[r2SCAN meta-GGA] α-niobium dioxide, O-site Br, on the 16f site with 3 Nb neighbours at a mean 2.04 Å: d_NN(Br–Nb) at q = +1 = 2.48 angstrom, off-center displacement of Br (charge state +1) = 0.08 angstrom